Ca$_{3}$Co$_{2}$O$_{5}$ (calcium cobalt oxide) in P$\bar{3}$m1, trigonal was studied in r2SCAN+U, where its maximum on-site magnetic moment equals 2.63 Bohr magnetons, its magnetic polarization J equals 0.00 T and its E(lowest non-FM order) − E(FM) equals -49.1 meV per magnetic atom.
Within r²SCAN, Mn$_{3}$IrCu$_{8}$Te$_{2}$ (manganese iridium copper telluride) in R$\bar{3}$m, rhombohedral (remark: the magnetic order is undecided) is found to have a maximum on-site magnetic moment of 3.79 Bohr magnetons, a magnetic polarization J of 0.17 T, a Fermi-level spin polarization magnitude of 55 % and an E(lowest non-FM order) − E(FM) of -224 meV per magnetic atom.
intermetallic CaSn$_{4}$ in P$\bar{3}$m1, trigonal was studied in r²SCAN, where its E$_{f}$ equals -0.27 eV per atom.
Gd$_{2}$SnO$_{5}$ (gadolinium tin oxide) in P2$_{1}$/c, monoclinic was studied in r2SCAN+rVV10 (remark: the magnetic order is undecided), where its maximum on-site magnetic moment equals 6.84 Bohr magnetons, its magnetic polarization J equals 0.00 T and its E(lowest non-FM order) − E(FM) equals -2 meV per magnetic atom.
Within r2SCAN+rVV10, WZn$_{3}$As$_{4}$ (tungsten zinc arsenide) in P1, triclinic is found to have a density of 7.65 g cm⁻³, a decomposition energy ΔE$_{d}$ (compound minus competing phases) of 107 meV atom⁻¹, a cohesion energy of 3.28 eV per atom and a density of states at the Fermi level of 0.18 per eV per atom.
Within r²SCAN, ordered W$_{0.5}$Mo$_{0.5}$N$_{2}$ in P$\bar{6}$m2, hexagonal is found to have a density of 9.80 g cm⁻³.
Within r²SCAN, V$_{14}$Fe$_{3}$B$_{2}$ (vanadium iron boride) in Cmmm, orthorhombic is found to have a maximum on-site magnetic moment of 2.56 Bohr magnetons, a magnetic polarization J of 0.08 T and a Fermi-level spin polarization magnitude of 7 %.
Within HSE06, PbCl$_{2}$ (lead chloride) in Fm$\bar{3}$m, cubic is found to have a theoretical bandgap of 4.39 eV. As measured, PbCl2 (orthorhombic, Pnma) has a band gap of 4.88 eV (298 K).
Fe$_{2}$Ga$_{2}$VO$_{8}$ (iron gallium vanadium oxide) in Cm, monoclinic was studied in r2SCAN+U, where its modulus of rigidity (G) equals 72 GPa and its tensile modulus equals 188 GPa.
Within r2SCAN+U, KNiO2 in P21/c is found to have a density of 4.61 g cm⁻³.
Within r²SCAN, a (130) slab of intermetallic Mn$_{3}$Pb in Cmcm, orthorhombic is found to have a surface energy per unit area of 0.77 J/m².
Ba4Sr2Sn3Tc3O18 in P-1 was studied in HSE06, where its maximum on-site magnetic moment equals 1.60 Bohr magnetons and its magnetic polarization J equals 0.00 T.
KBa5Ni6O18 in P-62m (double counting: following, bands: r2scan, kelvin: 600) was studied in r2SCAN+DMFT at 600 K, where its relative DMFT spectral weight of the magnetic ions at the poorer gap edge (taken as 0 for no gap or a gap set by a wide band) equals 0.00 %.
P4S10 in Cc was studied in r2SCAN+D4, where its bulk modulus equals 5 GPa.
Within r2SCAN+rVV10, AgCu$_{2}$PO$_{4}$ in P4/nmm, tetragonal is found to have a density of 6.03 g cm⁻³, a decomposition energy ΔE$_{d}$ (compound minus competing phases) of 138 meV atom⁻¹, a cohesion energy of 4.55 eV per atom and a density of states at the Fermi level of 0.29 per eV per atom.
Mo3CrC3 in P63/mmc was studied in r²SCAN, where its E$_{f}$ equals 0.18 eV per atom.
Within r2SCAN+rVV10, intermetallic V$_{3}$Tc$_{3}$MnRu in P4mm, tetragonal is found to have an E$_{f}$ of -0.35 eV per atom.
Within r2SCAN+rVV10, Y$_{2}$Sc$_{2}$ZrP$_{3}$ (yttrium scandium zirconium phosphide) in P$\bar{1}$, triclinic is found to have a mean atomic volume of 22.5 Å³ per atom.
Mg$_{2}$Ge$_{3}$O$_{8}$ in C2/m, monoclinic was studied in HSE06, where its theoretical minimum direct band gap equals 5.60 eV.
Within r²SCAN, MoMnC (molybdenum manganese carbide) in P4/mmm, tetragonal is found to have an E$_{f}$ of 0.02 eV per atom.
Within r2SCAN+U, HoCdMnScO6 in P4/nmm is found to have a mean atomic volume of 11.3 Å³ per atom.
orthorhombic BaSi2 in Pnma was studied in diffusion Monte Carlo on cohesion (with LDA's fixed nodes), where its diffusion Monte Carlo cohesive energy equals 4.13 eV per atom.
intermetallic Sc$_{2}$Mg$_{3}$Co$_{3}$ in R$\bar{3}$m, rhombohedral was studied in r²SCAN, where its mean atomic volume equals 17.5 Å³ per atom.
Within PBEsol+DMFT at 600 K with a fixed double counting, paramagnetic, Ni$_{2}$Be$_{3}$B (nickel beryllium boride) in P6$_{3}$/mmc, hexagonal (double counting: fixed, kelvin: 600) is found to have a DMFT gap in the paramagnetic phase of 0.0 eV, an effective mass enhancement from dynamical mean-field theory of 1.20, a γ per formula unit (DMFT) of 5.2 mJ/(mol K²), a max. long-lived local moment m$_{z}$ (DMFT, PM phase) of 0.00 Bohr magnetons and a maximum DMFT instantaneous local moment √⟨m_z²⟩ of 0.97 Bohr magnetons.